Simulation summary

Crystal & Case & Method & Monoclinic angle [degrees] & Volume per cation site [Å³] \\
\hline
Mg-Nb co-doped m-ZrO$_2$ (P21/c), 6.25 cat% Mg and 12.5 cat% Nb & stress-free, one quasi-random Zr26Nb4Mg2O64 cell & r2SCAN+rVV10 & 99.1 & 34.43 \\